Calculated properties

At the r²SCAN level, NiPt (Pm) shows a Ni 3d electron count per atom (filled states) of 8.7, a centre of gravity of the occupied Ni 3d states with respect to the Fermi energy of -2.23 eV, a Pt 5d electron count per atom (filled states) of 9.0 and a centre of gravity of the occupied Pt 5d states with respect to the Fermi energy of -3.68 eV.
According to r²SCAN, Y₂MgCo₂ (Immm, orthorhombic) has a logarithmic volume derivative of the magnetic moment of 2.12 and a hydrostatic bulk modulus of 62.7 GPa.